| crystal | symmetry | system | functional | remark | result |
|---|---|---|---|---|---|
| hafnium zirconate (HfZrO₄) | Cmmm | Ta at the Hf position | r²SCAN | - | Bader charge of the Ta atom (defect charge +1) 3.08 e; Bader charge of the Ta atom (defect charge 0) 2.66 e; Bader charge of the Ta atom (defect charge -2) 2.27 e; Bader charge of the Ta atom (defect charge -3) 1.79 e |
| non-polar orthorhombic (Pbcn) HfO2 with La on 6.25% of the cation sites and W on 3.12% of the cation sites | - | stress-free, one quasi-random Hf29La2WO64 cell | r²SCAN+rVV10 | - | volume per cation site 36.56 Å³ |
| gaseous FeH2(CO) | - | name: carbonyldihydridoiron | ωB97M-V//ωB97X-D3(BJ) | not checked against measurements | anion vertical detachment energy 2.10 eV |
| NH3 adsorbed on bare monoclinic ZrO2(-111) | - | coverage 0.75 per nm², intact | rev-vdW-DF2//r²SCAN+rVV10 | - | adsorption energy (negative if bound) -1.21 eV |